Calculated properties

| Formula | Space group | Case | Functional | Calculated VBM–CBM gap [eV] |
|---|---|---|---|---|
| Cu₂YMg | Fm3̄m | lattice parameters set to MgScCu₂ values | DFT-LDA | 0.00 |